Calculated properties

We ran r2SCAN+rVV10 on a reconstruction of the clean β-phase Ga₂O₃ (010) face, after HCl adsorption (7.3 molecules nm⁻²) (surface area of 1.37 nm² per cell) (remark: a rebuilt layer, which a real surface needn't reach) and found that its pre-modification mean Bader charge of surface Ga that becomes bonded to 1 added Cl is 1.93 e, its ⟨q_Bader⟩ after modification, surface Ga coordinated by 1 added Cl is 1.91 e, its average initial length of the Ga–O back bonds left unbroken by the modification, for surface Ga atoms that bond to 1 added Cl is 1.961 Å and its mean Ga–O back-bond length after modification, intact back bonds of surface Ga bonded to 1 added Cl is 1.903 Å.
When one CO molecule interacting with a free-standing graphene sheet with a ring hexavacancy whose 6 edge atoms are each bonded to one H atom is calculated with transition-state theory on rev-vdW-DF2 on r2SCAN+rVV10 geometries (remark: not checked against measurements; rough, by a factor of ten or more; no tunnelling), the base-10 logarithm of the membrane-crossing rate per opening in s⁻¹ from the gas phase at 1 bar and 25 °C is -24.0 and the base-10 logarithm of the membrane-crossing rate per opening in s⁻¹ from the gas phase at 1 bar and 400 °C is -7.9.
We ran r²SCAN on a Zn atom (neighbours O at 1.93, 1.98 and 2.03 Å; H at 1.73 Å; nearest metal Zn at 3.04 Å; 1.73 Å from the defect) at an O vacancy holding one H (charge 0; as H on metal; the missing O was bonded to 1 Ga and 3 Zn; nearest metals Ga at 1.8 Å, Zn at 1.9 Å, Zn at 2.4 Å, Zn at 2.7 Å and Ga at 2.9 Å) in non-crystalline In–Ga–Zn oxide with [In]:[Ga]:[Zn] = 1:3:6 (remark: not checked against measurements; a learned potential made the glass; it may ionize in a larger cell; the isotropic part lacks core polarization; this form is never the stable one in HSE06) and found that its isotropic ⁶⁷Zn hyperfine coupling constant is 86.7 MHz, its principal ⁶⁷Zn hyperfine coupling constant of smallest magnitude is 82.3 MHz, its principal value of A(⁶⁷Zn) with the second-largest magnitude is 83.7 MHz and its principal ⁶⁷Zn hyperfine coupling constant of largest magnitude is 94.1 MHz.
When the reaction Sc(cyclo[CCHCHCHCH])(Cp)* → Sc(Cp)* + cyclo[CCHCHCHCH]* on Al/Sc-terminated Al3Sc(111) is calculated with r2SCAN+rVV10//rev-vdW-DF2 (remark: this method puts whole depositions too far uphill), the reaction energy with each species adsorbed separately is 0.50 eV.
We ran rev-vdW-DF2 on dissociation of adsorbed Si₃H₈ into SiH₃SiH₂SiH₂* and H* on Si-terminated NbSi₂(101̄2) (remark: this method missed its lab check; it probably has a faster way to split) and found that its transition-state energy relative to the adsorbed reactant is 0.03 eV and its apparent activation barrier, referenced to the gas-phase reactant is -1.50 eV.
We ran PBEsol ΔSCF on r2SCAN+rVV10 geometries on a C atom (in C2H2; bonded to H and C, and to Si of the surface) of reacted C2H2 (inserted into a surface Si-O bond) on am-SiO₂ with a surface OH concentration of 4.1 per nm² (areal coverage of 0.69 per square nanometer) (remark: its lab check passed, but had no case like this; one small patch, and a learned potential made the glass; the surface is metastable, as it has a lower form; other products may be lower) and found that its C 1s BE (vs. E_vac of the adsorbate-free surface, one-point calibration to experiment) is 290.01 eV.
We ran r2SCAN-D4/SMD//B3LYP-D4 on the aqueous cleavage of the Si-N bond of Si(NH2)3-N(SiH3)2 (a cluster model of silicon nitride) by NH2OH (by its O) (associative pathway, 3 additional explicit waters, etchant concentration 1 mol/L) (remark: this method missed its lab check; ωB97M-V's Si-N barriers are far below those from measured etch rates) and found that its Gibbs free energy barrier at 25 °C (largest rise from the reactants or any preceding minimum) is 60.5 kJ/mol and its log10 of the reaction rate per bond in 1/s from the Eyring equation at 25 °C with 1 M etchant is 2.2.
We ran r2SCAN+rVV10 on bare Ni(100) and found that its workfunction is 5.03 eV.
When the aqueous reaction in which F⁻ breaks the Ge-Ge bond of the Ge model cluster Ge(GeH₃)(OH)₂-GeH₃ (1 M etchant, +3 explicit H2O, direct reaction, no adduct formed) is calculated with PBE0-D3(BJ)/SMD//B3LYP-D4 (remark: this method missed its lab check; ωB97M-V's barriers for Ge and SiGe are far above those from measured etch rates), the Gibbs free energy barrier at 25 °C (largest rise from the reactants or any preceding minimum) is 114.9 kJ/mol and the log10 of the reaction rate per bond in 1/s from the Eyring equation at 25 °C with 1 M etchant is -7.3.
We ran ωB97M-V//r2SCAN+rVV10 on the reaction Be (adatom) + Al (top layer) → Be (top layer) + Al (adatom) (incorporation of an adatom) on clean (112̄0) surface of AlN (A = 1.07 nm² per surface cell) (remark: not checked against measurements) and found that its incorporation energy, with negative values meaning that incorporation is favored is -0.56 eV.
When oxygen vacancy in amorphous In–Ga–Zn–O (In:Ga:Zn = 2:1:3) (Δμ = 0 relative to ½O₂, EF = CBM, sample 1 with 162 atoms) is calculated with HSE06 (relaxed in HSE06) (remark: a learned potential made the glass; not checked against measurements; corrected for the glass's own relaxation), the sum of the lowest formation energy and the long-range migration barrier, charge +2 is 2.74 eV.
When the reaction Hhfac* → hfac* + H* on Cu(111) (Hhfac: hexafluoroacetylacetone (enol), hfac: hexafluoroacetylacetonate) is calculated with r2SCAN+rVV10//rev-vdW-DF2 (remark: not checked against measurements), the reaction energy with each species adsorbed separately is -0.54 eV.